r2SCAN+rVV10 and r2SCAN run on CsBiSiS4 (P21/c) finished: electron Fröhlich coupling constant = 2.67, polaron binding energy for electrons = 62 meV, polaron mass for electrons = 1.1 m_e, mean LO phonon frequency ωLO = 23 meV
r2SCAN+rVV10 run on Mg2Ga2Te2S3 (P-3m1) finished: vib. free energy (50 K) = 34 meV atom⁻¹, vib. free energy (100 K) = 30 meV atom⁻¹, vib. free energy (200 K) = 11 meV atom⁻¹, vib. free energy (298 K) = -18 meV atom⁻¹, vib. free energy (600 K) = -150 meV atom⁻¹, vib. free energy (1000 K) = -383 meV atom⁻¹
r2SCAN and r2SCAN+rVV10 run on Ag2Ga2Te3S (C2) (remark: signs depend on the cell's orientation) finished: electro-optic tensor element r61 = 3.46 pm/V, electro-optic tensor element r22 = -0.35 pm/V
r2SCAN+U run on RbFe(SeO3)(SeO4) (R-3m) finished: formation energy per atom = -1.31 eV atom⁻¹
r2SCAN run on Ba2TbNbO6 (I4/m) finished: strongest IR peak position = 498 cm⁻¹, absolute infrared intensity of the most intense band = 3149 km/mol, summed IR intensity ΣI_IR = 13014 km/mol, ωLO,max = 691 cm⁻¹
r2SCAN+U and PBEsol+U run on RhV3S6 (P-1) finished: strongest IR peak position = 352 cm⁻¹, absolute infrared intensity of the most intense band = 677 km/mol, summed IR intensity ΣI_IR = 3277 km/mol, ωLO,max = 371 cm⁻¹
r2SCAN + SOC run on BaZrSi3O9 (P-6c2), holes finished: maximum PF/τ at room temperature = 12 ×10¹⁰ W/(m K² s), maximum PF/τ at 600 K = 24 ×10¹⁰ W/(m K² s), maximum PF/τ at 900 K = 27 ×10¹⁰ W/(m K² s)
r2SCAN run on UO3 (P212121), T/K = 600 finished: upper cut-off frequency enclosing 50% of the integrated spectral thermal conductivity κ(ω) = 53 cm⁻¹, upper cut-off frequency enclosing 90% of the integrated spectral thermal conductivity κ(ω) = 531 cm⁻¹